Simulation summary

According to r²SCAN+rVV10, Ba2Bi (No. 129) has an atomization energy per atom of 3.34 eV per atom.

According to r²SCAN+rVV10, K2NpSnCl8 (No. 10) has an atomization energy per atom of 3.68 eV per atom and a density of 3.09 g/cc.

According to DFT (r2SCAN), PuNF (No. 129) has an atomization energy per atom of 5.66 eV per atom and a density of 10.81 g/cc.

At the r²SCAN+rVV10 level, elpasolite Cs2NaPuCl6 shows an atomization energy per atom of 3.85 eV per atom and a density of 3.96 g/cc.

At the DFT (r2SCAN) level, Li3AgNp2Se6 (C2/m) shows an atomization energy per atom of 4.02 eV per atom and a density of 6.47 g/cc.

According to DFT (r2SCAN), CsEu2F7 (No. 12) has an atomization energy per atom of 4.90 eV per atom and a density of 5.07 g/cc.

According to r²SCAN+rVV10, Ba2IrGe (No. 8) has an atomization energy per atom of 4.53 eV per atom, a total density of states (TDOS) at EF of 0.80 per eV per atom, a band value of the electronic specific heat coefficient of 7.56 mJ/(mol K²) and a density of 6.22 g/cc.

At the DFT (r2SCAN) level, Sr5MgZn2 (No. 140) shows an atomization energy per atom of 1.81 eV per atom, a total density of states (TDOS) at EF of 0.98 per eV per atom and a band value of the electronic specific heat coefficient of 18.48 mJ/(mol K²).

At the DFT (r2SCAN) level, U2N2Te (I4/mmm) shows an atomization energy per atom of 6.24 eV per atom, a total density of states (TDOS) at EF of 0.42 per eV per atom, a band value of the electronic specific heat coefficient of 4.90 mJ/(mol K²) and a density of 10.72 g/cc. In experiments on U2N2Te (I4/mmm), the density is 10.64 g/cm³ ((Na0.25Bi0.75)2O2Cl type, X-ray density).

At the DFT (r2SCAN) level, La3AgC (No. 12) shows an atomization energy per atom of 4.68 eV per atom, a total density of states (TDOS) at EF of 0.64 per eV per atom and a band value of the electronic specific heat coefficient of 7.55 mJ/(mol K²).

According to r²SCAN+rVV10, Cs3U2S7 (No. 12) has an atomization energy per atom of 4.56 eV per atom and a density of 5.11 g/cc.

According to DFT (r2SCAN), Na4UPu3S8 (No. 166) has an atomization energy per atom of 4.60 eV per atom and a density of 5.73 g/cc.

According to r²SCAN+rVV10, Cs4U3S10 (No. 63) has an atomization energy per atom of 4.66 eV per atom and a density of 5.03 g/cc.

At the DFT (r2SCAN) level, Bi4FeS7 (No. 12) shows an atomization energy per atom of 3.29 eV per atom.

According to DFT (r2SCAN), Rh2MnGa (No. 225) has an atomization energy per atom of 4.92 eV per atom, a total density of states (TDOS) at EF of 0.32 per eV per atom and a band value of the electronic specific heat coefficient of 3.04 mJ/(mol K²).

According to DFT (r2SCAN), Sr2YAg (P4mm) has an atomization energy per atom of 2.72 eV per atom, a total density of states (TDOS) at EF of 0.53 per eV per atom, a band value of the electronic specific heat coefficient of 5.00 mJ/(mol K²) and a density of 4.13 g/cc.